Simulation summary

transition-state theory on r2SCAN+rVV10 gives Ir/Ir(111), single adatom at an A-type step with alternating Ir and In edge atoms (remark: this method missed its lab check on barriers; the adatom is metastable, as it's lower once it enters or rearranges the surface; the added element's arrangement is assumed; the prefactor is assumed, and may be tenfold off) a single-path rate of adatom descent at the step via atomic exchange at 25 °C of 5.3e+09 s⁻¹, a single-path rate of adatom descent at the step via atomic exchange at 100 °C of 1.8e+10 s⁻¹ and a single-path rate of adatom descent at the step via atomic exchange at 250 °C of 7.5e+10 s⁻¹.